First-principles data

Crystal	System	Functional	Remark	lg θ$_{eq}$ for molecular adsorption at 250 °C, with no reactions considered
amorphous SiO2 with 4.1 OH per nm²	methoxo(methyl)bis(methylcyclopentadienyl)hafnium adsorbed on a full inhibitor layer of acetic acid (bound by AcOH + OH* → C2H3O2* + H2O; 3.4 per nm²), 1.45 nm² cell, gas at 10 Pa	transition-state theory on r2SCAN+rVV10	not checked against measurements; one patch of a glass that a learned potential made; the slab has a lower form; with estimated vibrations	-7.4